Q: What does r2SCAN give for SnGeO3 (space group C2/m)?
A: The theoretical density is 4.82 g/cm3, the energy above the lowest-energy combination of other phases is 5 meV/atom and the cohesive energy is 4.79 eV per atom.

Task: estimate the r2SCAN+D4 result for AsI3 (space group P6_3/mmc).
Answer: minimum splitting between the top two valence bands near the VBM 0.12 eV, effective hole mass mh* along the direction of smallest mass 0.75 m_0, maximum eigenvalue of the hole effective-mass tensor 6.92 m_0, splitting between the top two valence bands at the VBM 0.37 eV and limited electron DOS mass 3.85 m_0

Task: estimate the r2SCAN+rVV10 result for Sc2Zr2OSe6 (space group C2/m).
Answer: ΔEf -2.0 eV per atom

Task: estimate the Boltzmann equation in PET-MAD (on a structure that the potential relaxed and DFT didn't) result for Na2AuP (space group Cmcm) (temperature: 300).
Answer: average κL at 300 K (MLIP, BTE) 1.30 W/mK, largest principal value of the lattice thermal conductivity tensor at 300 K (machine learning interatomic potential, phonon BTE) 1.30 W/mK, LTC in the most thermally resistive direction at 300 K from the phonon Boltzmann equation with MLIP force constants 1.20 W/mK, max/min LTC anisotropy at 300 K (MLIP-BTE) 1.04, isotopically pure mean κL at 300 K (MLIP, BTE) 1.30 W/mK and mode-averaged relative phonon linewidth ⟨Γ/ω⟩ (MLFF + BTE, 300 K) 5.6 %

Q: What does time-dependent LDA give for EuWB4 (space group Cmmm)?
A: The energy loss at the strongest EEL peak by time-dependent density functional theory is 21.4 eV.

Task: estimate the r2SCAN result for SrNi2B2N (space group I4/mmm).
Answer: theoretical density 5.94 g/cm3, energy above the lowest-energy combination of other phases 100 meV/atom, cohesive energy 5.33 eV per atom and total DOS at the Fermi energy 0.51 per eV per atom

Task: estimate the HSE06 result for NaBaCoH6 (space group P4/nmm).
Answer: calculated VBM–CBM gap 4.0 eV

Q: What does HSE06 give for Sn6SiO8 (space group F-43m)?
A: The calculated VBM–CBM gap is 2.2 eV.